Computed values

Task: estimate the r2SCAN+rVV10 result for Rb₄CeAc₃S₈ (rubidium cerium actinium sulfide) in R-3m.
Answer: m*_DOS (electrons) 11 m₀, N_c at 300 K 8.8e+20 cm⁻³, energy of the next same-spin conduction band above the lowest conduction band 0.01 eV, E_CBM(opposite spin) − E_CBM 0.11 eV, hole density-of-states effective mass 16 m₀ and effective density of states at the valence band edge at 300 K 1.6e+21 cm⁻³

Task: estimate the r2SCAN+rVV10 result for C₃₄H₄₂Cl₂N₂ in P-1.
Answer: m*_DOS (electrons) 8.0 m₀, N_c at 300 K 5.7e+20 cm⁻³, energy separation between the two lowest conduction bands 0.06 eV, hole density-of-states effective mass 19 m₀, effective density of states at the valence band edge at 300 K 2.1e+21 cm⁻³ and VB1–VB2 splitting 0.15 eV

Q: What does r2SCAN give for Li3EuMnN3 in R-3?
A: The m*_DOS (electrons) is 5.7 m₀, the N_c at 300 K is 3.4e+20 cm⁻³, the energy of the next same-spin conduction band above the lowest conduction band is 0.02 eV, the E_CBM(opposite spin) − E_CBM is 0.10 eV, the hole effective mass m_h* is 13 m₀ and the hole density-of-states effective mass is 18 m₀.

Task: estimate the r2SCAN result for Y₄Ti₂Nb₂O₁₅ (yttrium titanium niobium oxide) in Imm2.
Answer: m*_DOS (electrons) 3.7 m₀, N_c at 300 K 1.8e+20 cm⁻³, energy separation between the two lowest conduction bands 0.05 eV, hole effective mass m_h* 2.7 m₀, hole density-of-states effective mass 3.8 m₀ and effective density of states at the valence band edge at 300 K 1.8e+20 cm⁻³